First-principles data

According to ωB97M-V//r2SCAN+rVV10, the reaction Al(CH3)3(g) → Al(CH3)2* + CH3* (dissociative adsorption; Al(CH3)2 goes to the N atom and CH3 to the Ga atom) at two top atoms that surface each other across a trough (bare Ga and bare N) on adsorbate-free GaN(10-10) (1.32 nm² cell) (remark: r2SCAN+rVV10 missed its lab check on barriers) has an activation barrier relative to the adsorbed state of 0.15 eV, a saddle-point energy relative to the separated reactants of -2.08 eV and a backward reaction barrier of 0.43 eV.
At the HSE06-D3(BJ)//r2SCAN+rVV10 with a ωB97M-V cluster correction level, the etch step (*Ge)2(*GeH)Si(OH) + HCl(g) → (*Ge)2(*GeH)SiCl + H2O(g) (HCl replacing OH) on Si0.5Ge0.5(100) with each Si–Ge dimer capped by OH at Si and H at Ge, alternating sides along the row (at the Si that starts bonded to O at 1.66, Ge at 2.39, Ge at 2.39 and Ge at 2.46 Å, whose 1.66 Å bond breaks, 1.22 nm² cell) (remark: r2SCAN+rVV10 missed its lab check on barriers; one random arrangement of the alloy) shows an activation barrier relative to the adsorbed reactants of 0.80 eV, a relative TS energy (separated reactants = 0) of 0.40 eV and a reverse barrier from the adsorbed products of 1.03 eV.
According to rev-vdW-DF2//r2SCAN+rVV10, the reaction O-H* + Ru(dmbd)(CO)3 → O-Ru(CO)3(dmbd·H)* (Ru(dmbd)(CO)3 = tricarbonyl(2,3-dimethylbutadiene)ruthenium) on methylated amorphous SiO2 with 2.8 × 10¹⁴ Si-CH3/cm² and 1.4 × 10¹⁴ OH/cm² (SiOCH model) (1.45 nm² cell) (remark: r2SCAN+rVV10 missed its lab check on barriers; a lower path may exist; one patch of a glass that a learned potential made; the slab may have a lower form) has an activation energy from the adsorbed state of 1.19 eV and an E_TS − E(separated reactants) of 0.60 eV.
At the HSE06-D3(BJ)//r2SCAN+rVV10 with a CCSD(T) cluster correction level, the etch step (*N)2(*NH)SiF + FNO(g) → (*N)2SiF2 + *NH(NO) (FNO breaking the Si-N back bond (to *NH)) on β-Si3N4(0001) with a NH2 coverage of 6.0 nm⁻² and a NH coverage of 6.0 nm⁻² (1.50 nm² cell) (remark: r2SCAN+rVV10 missed its lab check on barriers; a lower path may exist) shows an activation barrier relative to the adsorbed state of 1.37 eV, a transition-state energy vs. reactants at infinite separation of 1.18 eV, a backward reaction barrier of 0.37 eV and an overall barrier (largest rise from any state to a later one) of 1.37 eV.